Simulation summary

HSE06+D3 run on Cl6PdS2 in P-1, #2 finished: longest Cl–neighbour distance in the first coordination sphere = 2.298 Å
HSE06+D3 run on BrCl in Cmcm, #63, -0.5% biaxial strain in the (100) plane finished: longest Cl–neighbour distance in the first coordination sphere = 2.371 Å
HSE06+D3 run on BrClN in P-1, #2, +0.8% biaxial strain in the (100) plane finished: longest Cl–neighbour distance in the first coordination sphere = 2.372 Å
HSE run on sodium silver chloride (Na2AgCl3) in Immm, #71, +1% biaxial strain in the (001) plane finished: longest Cl–neighbour distance in the first coordination sphere = 2.843 Å, ε⊥ (normal to the (001) plane) = -0.891 %
rVV10 run on ClH2Se in P1, #1, at 2 GPa finished: longest Cl–neighbour distance in the first coordination sphere = 1.339 Å, relative volume change = -12.94 %
rVV10 run on AsFCl2 in Cm, at 1.5 GPa finished: longest Cl–neighbour distance in the first coordination sphere = 2.259 Å, relative volume change = -9.115 %
HSE06+D3 run on BrCl3Sn in Pmn21, #31, at 3 GPa finished: longest Cl–neighbour distance in the first coordination sphere = 2.285 Å, relative volume change = -24.92 %
HSE06+D3 run on ordered BCl0.5Br2.5 in Pm, #6, at 4 GPa finished: longest Cl–neighbour distance in the first coordination sphere = 1.721 Å, relative volume change = -29.07 %